## wurtzite AlN, platinum at the aluminum position, charge -2, spin 1/2, about C1 symmetry, nucleus: Al with 4 N at 1.82 to 1.90 Å, 3.02 Å from the atom with the most spin
DD-PBE0 on HSE06 geometries results
²⁷Al nuclear quadrupole coupling constant (NQCC): -4.97 MHz
integrated spin magnetization in the atom's Voronoi volume: 0.010 electrons

## corundum (Al2O3), beryllium at the aluminum position, charge +2, spin 3/2, about C3 symmetry, nucleus: Al with 6 O at 1.83 to 2.00 Å, 1.9 Å from the atom with the most spin, mean of 3 alike
r2SCAN on HSE06 geometries results
²⁷Al nuclear quadrupole coupling constant (NQCC): -2.25 MHz
integrated spin magnetization in the atom's Voronoi volume: -0.007 electrons